Calculated properties

With DFT-HSE06, we obtain for O_i near the SiO2/4H-SiC(0001) and (000-1) interfaces (structure model 3) (2.8 Å into the amorphous SiO2 from interface 1, the Si face, (0001), of 4H-SiC against SiO2, bonded to 2 Si at charge 0, bonded to 2 Si at charge -2) (remark: one site in one model; this method missed its lab check) an isotropic HFCC (17O) of the atom with the largest spin population, charge state -1 of -42.4 MHz.
With DFT-HSE06, we obtain for Zn substituting for Al near the a-Al2O3/a-InGa3Zn2O8 interface (5.2 Å into the amorphous Al2O3 from interface 1, at a site bonded to 6 O) (remark: one site in one model; this method missed its lab check) an isotropic HFCC (17O) of the atom with the largest spin population, charge state 0 of -42.7 MHz.
With DFT-HSE06, we obtain for near-interfacial O_i defect in an a-ZrO2/a-Al2O3 stack (2.7 Å into the amorphous Al2O3 from interface 1, bonded to 1 Al + 1 O at charge +2, bonded to 2 Al + 1 Zr at charge -2) (remark: one site in one model; this method missed its lab check) an isotropic HFCC (17O) of the atom with the largest spin population, charge state +1 of -59.3 MHz.
With DFT-HSE06, we obtain for Zn substituting for Si near the a-SiO2/a-InGaZnO4 interface (1.1 Å into the amorphous SiO2 from interface 1, at a site bonded to 4 O) (remark: one site in one model; this method missed its lab check) an isotropic HFCC (17O) of the atom with the largest spin population, charge state +1 of -27.3 MHz.
With DFT-HSE06, we obtain for near-interfacial O_i defect in an a-HfO2/a-In3GaZn2O8 stack (4.3 Å into the amorphous In3GaZn2O8 from interface 2, bonded to 1 In + 2 O at charge +2, bonded to 3 In + 1 Zn at charge -2) (remark: one site in one model; its depth differs with its charge; this method missed its lab check) an isotropic HFCC (17O) of the atom with the largest spin population, charge state +1 of -50.9 MHz.